Simulation summary

compound	symmetry	case	method	result
CoNi2Se4	C2/m, No. 12	biaxially strained by -0.5% in the (010) plane	r2SCAN	density of states within about 0.2 eV of the Fermi level 0.578 states/eV per atom; energy relative to the unstrained cell 0.473 meV/atom; mean in-plane stress, positive in tension -0.784 GPa
Pd7Al	I4/mmm, No. 139	cell parameters taken from Ag7Al	OFR2	density of states within about 0.2 eV of the Fermi level 1.304 states/eV per atom
Ir3Co4	Immm, No. 71	pressurized to 3 GPa	LDA	density of states within about 0.2 eV of the Fermi level 1.468 states/eV per atom; spin polarisation near the Fermi level 3.80 %; largest spin moment on one atom 0.706 μB
LuRhIn5	P4/mmm, No. 123	cell parameters taken from ScRhIn5	LDA+U+SOC	density of states within about 0.2 eV of the Fermi level 0.314 states/eV per atom
RhHf	Pm-3m, No. 221	-	PBEsol	density of states within about 0.2 eV of the Fermi level 0.898 states/eV per atom; mean Fermi velocity 5.640 10⁵ m/s
Hf2TaGe2	P4/mbm	-	HSE06	density of states within about 0.2 eV of the Fermi level 0.289 states/eV per atom
NbIr2	Cmcm, No. 63	-	r2SCAN	density of states within about 0.2 eV of the Fermi level 0.818 states/eV per atom
Sc2CoAl4Ge2	I4/mmm, No. 139	(100)-plane biaxial strain: -3.6%, cell clamped out of plane	r2SCAN+SOC	density of states within about 0.2 eV of the Fermi level 0.239 states/eV per atom